First-principles data

* isolated N adatom on clean anatase TiO2(101): r2SCAN+rVV10 shortest interatomic distance to O at the equilibrium adsorption site (lowest in energy) 1.26 Å, adsorption height at the most stable site, measured from the clean surface's topmost atom 0.25 Å, Bader charge at the lowest-energy site -0.36 e, size of the adatom's Hirshfeld spin moment at its lowest-energy binding site 0.47 μB
* lone ruthenium adatom on the bare (-111) facet of monoclinic-phase HfO2: r2SCAN+rVV10 (remark: the adatom is metastable, as it's lower once it enters or rearranges the surface) shortest interatomic distance to O at the equilibrium adsorption site (lowest in energy) 2.02 Å, adsorption height at the most stable site, measured from the clean surface's topmost atom 0.32 Å, Bader charge at the lowest-energy site 0.23 e, size of the adatom's Hirshfeld spin moment at its lowest-energy binding site 1.69 μB
* single N adatom on clean RuO2(110): rev-vdW-DF2 d_min(adatom–O) at the saddle point of the lowest-energy hopping path 1.65 Å, height h at the TS of the most favorable hop, above the top atom of the clean surface 0.48 Å, Bader charge at the transition state for the most favourable hop -0.25 e, size of the adatom's Hirshfeld spin moment at the activated state of the easiest hop 0.01 μB